First-principles data

Within r²SCAN+rVV10//rev-vdW-DF2, solid Zr(C5H4Me)2Cl2 (molecular crystal, space group Pnma, 4 formula units per primitive cell, hypothetical packing copied from the Hf analogue) (remark: the same calculation in rev-vdW-DF2 missed its lab check on differences between like compounds; melting and decomposition are ignored) is found to have a common logarithm of the equilibrium vapor pressure in Pa at 25 °C of -5.0, a common logarithm of the equilibrium vapor pressure in Pa at 100 °C of -0.7, a common logarithm of the equilibrium vapor pressure in Pa at 150 °C of 1.3, a common logarithm of the equilibrium vapor pressure in Pa at 200 °C of 2.9 and a temperature at which the vapour pressure of the solid reaches 1 Torr of 448 K.
Within r²SCAN with HSE06 band edges, the Ta_Zn defect in ZnInGaO4 (space group R3m) (each chemical potential set to the energy per atom of the pure element) (remark: an unsure finite-size correction; not checked against measurements) is found to have a ΔH_f (E_F = E_VBM + E_g/2) of -5.76 eV and a favored charge state for the Fermi level at the gap center of 3 e.
Within rev-vdW-DF2//r²SCAN+rVV10, the reaction [C6H4N3]* + MoO2Cl2 → Cl* + [C6H4N3]MoO2Cl at a full inhibitor layer of benzotriazole (bound by benzotriazole + NH2* → C6H4N3* + NH3; 3.4 per nm²) on a-Si3N4 with an areal density of 4.3 per nm² for NH2 and 4.3 per nm² for NH (surface cell area 1.16 nm²) (remark: not checked against measurements; an unconfirmed saddle; its edge-sharing tetrahedra may be unusually reactive; one patch of a glass that a learned potential made; the slab has a lower form) is found to have a transition-state level, with the zero of energy at the separated reactants of 0.86 eV and a ΔE‡ (from the adsorbed state) of 1.44 eV.
Within a mean-field microkinetic model on r²SCAN+rVV10//rev-vdW-DF2 (worse than guessing on published processes), thermal ALD of RuAl on Al-terminated RuAl(100) from Ru(C6H6)(chd), then Al(CH3)3, then H2 (doses: 10 Pa for 2 s then 100 Pa for 10 s then 100 Pa for 10 s, with 5 s purges, chd: 1,3-cyclohexadiene) (remark: this model missed its lab check; growth from the precursor alone may be false; the model has no sink for the precursor's carbon, so any that stays limits growth; no growth of RuAl, with solid C favoured; that may be false, as this functional puts deposition too far uphill; not yet steady) is found to have a net growth per cycle of aluminum at a deposition temperature of 200 °C of 0.0052 atoms/nm² and a net growth per cycle of ruthenium at a deposition temperature of 200 °C of 0.00 atoms/nm².
Within r2SCAN, a Zn atom (bonded to 5 O; 3.78 Å from the defect) at an O vacancy (charge +2; the missing O was bonded to 1 In, 2 Ga and 1 Zn; nearest metals Zn at 2.3 Å, In at 2.6 Å, Ga at 2.8 Å, Ga at 2.9 Å and Ga at 3.1 Å) in amorphous In-Ga-Zn oxide (In:Ga:Zn = 1:3:6) (remark: not checked against measurements; a learned potential made the glass; without the cell's charged background, about 0.2 eV higher per unit of positive charge; with the core hole its sign may differ) is found to have an initial-state chemical shift of the Zn 1s binding energy from its mean in the defect-free film of -0.08 eV and a Zn 1s BE shift (initial state only, same atom, defective minus pristine) of 0.35 eV.
gaseous AsI2⁻ (singlet, anion of: arsenic diiodide) was studied in ωB97X-D3(BJ) (remark: a ground state's spin is unsure), where its As Hirshfeld charge equals -0.34 e and its Hirshfeld net atomic charge on each iodine equals -0.33 e.
An O atom (neighbours Ga at 1.79 Å (which has 3 O), Ga at 1.92 Å (5 O), Ga at 2.02 Å (5 O); 3.16 Å from the defect) at an O vacancy holding one H (charge 0; as H on metal; the missing O was bonded to 2 Ga and 1 Zn; nearest metals Ga at 1.8 Å, Ga at 2.0 Å, Zn at 2.4 Å, Ga at 3.1 Å and Ga at 3.1 Å) in amorphous ternary oxide containing gallium and zinc in a mole ratio of 5 to 1 was studied in LAK on r²SCAN geometries (remark: a learned potential made the glass; this form is never the stable one in HSE06), where its integrated s spin density within the atom's PAW sphere equals 0.005 electrons and its p-orbital spin population in the atom's PAW sphere equals 0.082 electrons.
Within RPBE, off-center C_Si in LaSi2 (space group I4_1/amd) (remark: not checked against measurements; a host atom left its site as it relaxed) is found to have a ΔE_f relative to the most stable C site (La-rich limit set by E_f = 0 for a native defect) of 0.00 eV, a ΔE_f relative to the most stable C site (Si-rich limit set by E_f = 0 for a native defect) of 0.85 eV and a formation energy relative to the most stable C site, at the midpoint of the chemical potential range of 0.18 eV.
An In atom (bonded to 5 O; 2.52 Å from the defect) at interstitial H (charge -1; as a hydroxyl; nearest metals In at 2.3 Å, Zn at 2.3 Å, In at 2.4 Å, In at 2.5 Å and In at 2.9 Å) in amorphous ternary oxide containing indium and zinc in a mole ratio of 2 to 1 was studied in r2SCAN (remark: not checked against measurements; a learned potential made the glass; it may ionize in a larger cell; metals trap two of the electrons, and in HSE06 such forms are almost never as stable as charge +1; includes a lasting rearrangement of the glass; without the cell's charged background, about 0.2 eV higher per unit of positive charge; with the core hole its sign may differ), where its initial-state chemical shift of the In 1s binding energy from its mean in the defect-free film equals -0.20 eV and its In 1s BE shift (initial state only, same atom, defective minus pristine) equals 0.07 eV.
Within r2SCAN, SiO2 (space group P3_121) (α-quartz structure, uniaxial strain perpendicular to the (10-10) plane, in-plane lattice parameters fixed) (remark: past the peak, where the crystal may have given way) is found to have a stored elastic energy at 37.5% elongation of 822.9 meV atom⁻¹.
Within r²SCAN ΔSCF, the (H_i + H_i) complex in cuprite Cu2O (charge 0, atom: Cu with 2 O at 1.84 to 1.85 Å, 3.2 Å from the defect) (remark: such values missed their lab check, which had only other elements) is found to have a Cu 2p core-level shift relative to the perfect crystal of -0.11 eV, a Cu 2p BE shift due to initial-state effects, relative to the perfect lattice of -0.22 eV and a final-state contribution to the Cu 2p core-level shift relative to the perfect crystal of 0.11 eV.
Within B3LYP-D4/C-PCM, the third transition state in the aqueous cleavage of the Ge-Ge bond of Ge(SiH3)2(OH)-GeH3 (a cluster model of SiGe) by water (3 further explicit waters, in pure water, associative path; at this point: H transfer) is found to have a length of the Ge–Ge bond to the leaving group of 4.237 angstrom and an unsigned wavenumber of the imaginary mode of 488 cm-1.
Within r²SCAN + Boltzmann transport with a constant mean free path, La3Nb2N6 (space group I4/mmm) (DFT-r2SCAN optimised crystal structure) (remark: not checked against measurements) is found to have a [ρ(B) − ρ(0)]/ρ(0) (orbital, B ⊥ J, mean of three axes, Bλ = 100 T nm) of 1.3 %, a [ρ(B) − ρ(0)]/ρ(0) (orbital, B ⊥ J, mean of three axes, Bλ = 1000 T nm) of 38 %, an orbital Δρ_∥/ρ_0 averaged over three axes at Bℓ = 100 T·nm of 0.53 % and an orbital Δρ_∥/ρ_0 averaged over three axes at Bℓ = 1000 T·nm of 8.6 %.
Within r²SCAN+rVV10, trisilylamine adsorbed on bare Co(0001) (coverage 1.19 per nm², reacted: split into Si3NH8 (on Co) and H (on Co), 1 Si-H bond opened) (remark: this method missed its lab check; other products may be lower) is found to have a reactive adsorption energy from the gas (negative if exothermic) of -4.49 eV.
Within r2SCAN, a Ga atom (bonded to 6 O; to 5 O without the defect; 3.97 Å from the defect) at an O vacancy (charge +2; the missing O was bonded to 1 In and 2 Ga; nearest metals Ga at 2.4 Å, In at 2.5 Å, Ga at 2.9 Å, Ga at 2.9 Å and Ga at 3.3 Å) in In-Ga-Zn oxide (amorphous, 1:4:1 metal atomic ratio) (remark: not checked against measurements; a learned potential made the glass; without the cell's charged background, about 0.2 eV higher per unit of positive charge; with the core hole its sign may differ) is found to have an initial-state chemical shift of the Ga 1s binding energy from its mean in the defect-free film of 0.12 eV and a Ga 1s BE shift (initial state only, same atom, defective minus pristine) of 0.27 eV.
aluminum-doped ZrO2, monoclinic P21/c polymorph, 6.25% cation-site substitution, 1.56% of O sites vacant as compensation (+3% biaxial strain relative to the polar phase's (111) plane, lowest-energy orientation for this phase, one Zr30Al2O63 SQS cell) was studied in LDA (remark: not checked against measurements), where its average low-frequency dielectric constant at constant strain equals 21.9, its static relative permittivity perpendicular to the film plane, strain held fixed, long axis inclined about 55° and twofold axis about 55° to the normal, the normal within the obtuse monoclinic angle equals 20.0, its tr(ε_∞)/3 equals 5.31, its lowest eigenvalue of the clamped static dielectric tensor equals 17.9, its median principal value of the static relative permittivity tensor, constant strain equals 21.8 and its largest principal static relative permittivity ε^S equals 26.1.
RuO4 adsorbed on O-precovered Ru(0001) (θ = 0.25 ML, hcp hollows, 2×2 structure) (surface cell area 1.01 nm²) was studied in transition-state theory on r²SCAN+rVV10 (remark: not checked against measurements; a lower, reacted state exists), where its Arrhenius activation energy of molecular desorption at 250 °C equals 3.71 eV, its log10(ν_des / s⁻¹) for desorption of the intact molecule at 250 °C equals 17.1, its common logarithm of k_des in s⁻¹ for the molecularly adsorbed species leaving intact at 150 °C equals -27.2, its common logarithm of k_des in s⁻¹ for the molecularly adsorbed species leaving intact at 250 °C equals -18.7, its common logarithm of k_des in s⁻¹ for the molecularly adsorbed species leaving intact at 350 °C equals -13.0 and its common logarithm of k_des in s⁻¹ for the molecularly adsorbed species leaving intact at 450 °C equals -8.9.
Within ωB97M-V//r²SCAN+rVV10, the reaction O-[C5H13O2Si]* + MoO2Cl2 → O-MoO2Cl* + [C5H13O2Si]Cl at a full inhibitor layer of trimethoxy(propyl)silane (bound by Si(nPr)(OMe)3 + H* → SiC5H13O2* + CH4O; 1.6 per nm²), less one molecule per cell, on amorphous Ta2O5 with 4.7 OH/nm² (surface cell area 1.27 nm²) (remark: not checked against measurements; one patch of a glass that a learned potential made; the slab has a lower form) is found to have a ΔE_r for forming the adsorbed products from the non-interacting reactants of -0.32 eV.
a slab of Pca2_1 Hf0.5Zr0.5O2(001) in contact on both sides with the Si face of short-circuited CoSi2(001) electrodes (8 cation planes thick, ordered alloy, fluorite-type CoSi2 strained to fit the film, abrupt single-domain model, polarization counted from cubic fluorite, with 1 O removed for each outermost cation at its top interface, polarized toward the top interface) was studied in r²SCAN+rVV10 (remark: not checked against measurements; the electrode is strained by up to 5.1%; includes any change in the interface's reconstruction), where its uncorrected reaction energy for oxygen loss from the stoichiometric interface, referred to O2 at 0 K equals 4.78 eV per O removed.
Within LAK on r²SCAN geometries, β-Ga2O3 (C2/m) with 8.33% Ta occupancy of the Ga sublattice (N_Ta = 3.2×10²¹ cm⁻³) (neutral dopants periodically arranged on sites with 6-fold oxygen coordination, undoped lattice constants from r2SCAN, SOC omitted) (remark: not checked against measurements; dopant states pin the Fermi level, so the carrier count is an estimate) is found to have a mean energy of the lowest majority-spin Ta d level in the conduction band (above the valence band edge) of 3.75 eV, a bottom of the lowest majority-spin Ta d level in the conduction band (above the valence band edge) of 3.44 eV, a top of the lowest majority-spin Ta d level in the conduction band (above the valence band edge) of 3.93 eV, an occupancy of the lowest majority-spin Ta d level in the conduction band of 100 % and a share on Ta of the lowest majority-spin Ta d level in the conduction band of 76 %.
Within one-shot HSE06 on r²SCAN+rVV10 orbitals and geometries, a freestanding HfO2 membrane with (211) faces and 5 cation layers, derived from the antipolar orthorhombic Pbca polymorph (indices based on a 10.0 × 5.2 × 5.0 Å unit cell, -3% in-plane biaxial strain, no adsorbates) (remark: not checked against measurements) is found to have a surface energy σ (mean of both faces, relative to the equally strained crystal) of 1.04 J/m², an energy with respect to strain-free monoclinic bulk (P21/c) of 425.5 meV per cation and an energy of the equally strained parent crystal relative to the unstrained bulk monoclinic (P21/c) phase of 151.9 meV per cation.
Within PBEsol, grain boundary diffusion of Bi along the Σ5 (310)[001] symmetric tilt grain boundary in fcc Cu (remark: the same calculation in r2SCAN missed its lab check; may depend on the cell's width) is found to have a Q ∥ [001] (incl. any defect formation) of 1.63 eV, a Q ∥ [1-30] (incl. any defect formation) of 1.85 eV, an activation energy difference relative to bulk diffusion, along the easiest direction of 0.07 eV and an activation energy in the easiest direction minus the bulk value, plus the segregation energy of -1.62 eV.
The (V_Si + C_Si) complex in zinc blende Si0.5Ge0.5 (space group F-43m) (an ordered alloy, charge +1, spin 1/2, about Cs symmetry, nucleus: Si with 4 Ge at 2.39 to 2.44 Å, 5.63 Å from the atom with the most spin) was studied in r²SCAN on HSE06 geometries (remark: sensitive to the k-mesh; the isotropic part lacks core polarization), where its isotropic ²⁹Si hyperfine parameter A_iso equals -18.3 MHz and its b(²⁹Si) (A∥ = a + 2b) equals -2.77 MHz.
Within a collision-limit estimate on PBE0-D3(BJ), the gas-phase reaction InH2(SH) → InH2 + SH (remark: not checked against measurements) is found to have a log10 of an upper bound on the high-pressure rate constant in s⁻¹ at 200 °C of -19.0, a log10 of an upper bound on the high-pressure rate constant in s⁻¹ at 300 °C of -12.8 and a log10 of an upper bound on the high-pressure rate constant in s⁻¹ at 400 °C of -8.4.